Calculated properties

r²SCAN, with a core hole predicts that Ga2SiS in I-42d, No. 122 (element: Si) has a mean Si 2p3/2 binding energy with a core hole of 97.77 eV and a range of the Si 2p3/2 binding energies over the sites of 0.00 eV.